With MVS, we obtain for an orthorhombic TaNbNi(010) slab (Fddd) (slab thickness = 4.2 Å) a workfunction of 4.07 eV. Calculations on a trigonal CrFe$_{3}$Sb$_{4}$(10$\bar{1}$0) slab (P$\bar{3}$m1) (slab thickness = 10.2 Å) with HSE06 (remark: doubtful) yield a workfunction of 4.62 eV.